{"formula": "monoclinic HfO2", "case": "point defect Mn_Hf, charge +2, spin 5/2, about C1 symmetry, nucleus: O with 1 Mn at 2.05 Å and 2 Hf at 2.29 to 2.39 Å, 2.05 Å from the atom with the most spin", "xc": "PBEsol on HSE06 geometries", "isotropic hyperfine interaction with the oxygen-17 nucleus [MHz]": -4.78, "oxygen-17 anisotropic hyperfine constant b, defined by A∥ = a + 2b [MHz]": -13.8, "electric quadrupole interaction constant eQV_zz/h of O-17 [MHz]": -4.56, "∫(ρ↑ − ρ↓) dV over the atom's Voronoi cell [electrons]": 0.596}
{"formula": "quartz (SiO2)", "sg": "P3221", "case": "point defect N_i, charge 0, spin 1/2, about C1 symmetry, nucleus: O with 1 N at 1.31 Å, part of the defect and with the most spin", "xc": "r2SCAN on HSE06 geometries", "remark": "in a test radical the isotropic part was over 25% off the all-electron value", "isotropic hyperfine interaction with the oxygen-17 nucleus [MHz]": -72.5, "oxygen-17 anisotropic hyperfine constant b, defined by A∥ = a + 2b [MHz]": -97.6}